DFT results

Task: estimate the RPBE on rescaled r2SCAN geometries result for C trapped at a vacancy of Al in TiAlN2 (I41/amd) (C next to 1 N, host N displaced off the lattice sites) (remark: not checked against measurements; a site further from the vacancy may bind it more; the lone vacancy reconstructs, with one Ti atom moved from its own site to a site of Al).
Answer: binding energy of interstitial carbon to the vacancy excluding ZPE (positive for attraction) -0.06 eV and C–vacancy binding energy (relative to interstitial C, positive for attraction, with r2SCAN ZPE correction) -0.05 eV